Simulation summary

crystal & symmetry & system & theory & result & measured \\
\hline
Ga$_{2}$PAs & #156 & (10$\bar{1}$0)-plane biaxial strain: -3%, cell clamped out of plane & GFN1-xTB (tight binding) & lowest Γ-point phonon frequency excluding acoustic modes (imaginary reported as negative) 50.20 1/cm & - \\
wurtzite lithium bromide & #186 & -4.5% [1$\bar{1}$00] uniaxial strain & PBEsol & lowest Γ-point phonon frequency excluding acoustic modes (imaginary reported as negative) 37.40 1/cm; relative permittivity ε$_{r}$ (electronic contribution, averaged over directions) 2.866; zero-frequency electronic refractive index (directional average) 1.693 & unstrained LiBr (Fm-3m): electronic permittivity = 3.17; unstrained LiBr (NaCl type, Fm-3m): refractive index = 1.784 (at 589 nm, 291 K) \\
MnCoTe2 & P-3m1 & - & PET-OMat-S (machine-learned potential) & lowest Γ-point phonon frequency excluding acoustic modes (imaginary reported as negative) 122.0 1/cm & - \\
NbMoS4 & P-6m2 & - & PBE+D3(BJ) & lowest Γ-point phonon frequency excluding acoustic modes (imaginary reported as negative) 29.85 1/cm & - \\
NaAgSe & #129 & +0.75% (001) biaxial strain & MACE-MPA-0 (machine-learned potential) & lowest Γ-point phonon frequency excluding acoustic modes (imaginary reported as negative) 62.00 1/cm & - \\
HfMoO$_{5}$ & #5 & - & PET-MAD-S 1.6 (machine-learned potential) & lowest Γ-point phonon frequency excluding acoustic modes (imaginary reported as negative) -82.58 1/cm & - \\
Cu$_{3}$S$_{2}$Se & #156 & - & PET-MAD-S 1.6 (machine-learned potential) & lowest Γ-point phonon frequency excluding acoustic modes (imaginary reported as negative) 33.73 1/cm & - \\
2H-molybdenum ditelluride & - & -2% [11$\bar{2}$0] uniaxial strain & rev-vdW-DF2 & lowest Γ-point phonon frequency excluding acoustic modes (imaginary reported as negative) 24.12 1/cm & - \\
alpha-potassium bifluoride & #140 & +1.5% uniaxial deformation along [100], cell otherwise fixed & PBE & lowest Γ-point phonon frequency excluding acoustic modes (imaginary reported as negative) 100.1 1/cm; relative permittivity ε$_{r}$ (electronic contribution, averaged over directions) 1.865; zero-frequency electronic refractive index (directional average) 1.365 & unstrained KHF2 (I4/mcm): refractive index = 1.342 (single crystal, at 589 nm, along c) \\
Al$_{8}$Te$_{2}$Se$_{3}$S$_{3}$ & #156 & - & MACE-MPA-0+D3(BJ) (machine-learned potential) & lowest Γ-point phonon frequency excluding acoustic modes (imaginary reported as negative) 14.91 1/cm & - \\
Pt$_{3}$In & #221 & at the lattice parameters of Ag$_{3}$In & MACE-MPA-0 (machine-learned potential) & lowest Γ-point phonon frequency excluding acoustic modes (imaginary reported as negative) 46.09 1/cm & - \\
HfSiC$_{2}$ & #160 & at the lattice parameters of TiSiC$_{2}$ & PET-MAD-S 1.6 (machine-learned potential) & lowest Γ-point phonon frequency excluding acoustic modes (imaginary reported as negative) 128.4 1/cm & - \\